Computed values

r2SCAN-L predicts that Bi3In2SbTe2 [P1, triclinic] (remark: doubtful: it includes the strain energy of another functional's geometry) has a mixing energy relative to InSb2Te and InBi2Te in the P-1 structure of -2.661 meV per atom.